Simulation summary

At the DFT-r2SCAN level, manganese aluminum (MnAl) [P4/mmm] (pressure: 10 GPa) (remark: doubtful) shows a frequency of the lowest Γ-point optical mode (negative values denote imaginary frequencies) of 347.1 cm⁻¹.
According to DFT-r2SCAN, Nb₃Zr₃C₄ [C2] has a calculated density of 7.043 g/cm³, a mean nearest-neighbor separation of 2.226 Å, a unit-cell edge length a of 9.744 Å, a lattice parameter b of 5.620 Å, a unit-cell edge length c of 6.109 Å and a β (conventional cell) of 122.2 °.